Na₂In₂SiS₆ [Cc, monoclinic]
functional: SCAN
energy of formation: -1.0 eV per atom